First-principles data

Task: estimate the SevenNet-l3i5 (machine-learned potential) result for InYTeSe in Ima2.
Answer: enthalpy of formation -0.96 eV atom⁻¹